Calculated properties

(CH3)3CNH2 on EtCp-precovered Mo(110) (2.3 EtCp/nm²), 1.75 nm² cell by rev-vdW-DF2 => shortest interfacial N–Mo bond, adsorbate N to surface Mo 2.41 Å, maximum C–C bond distance in the adsorbate 1.54 Å, intramolecular C–N bond length of the adsorbed species 1.52 Å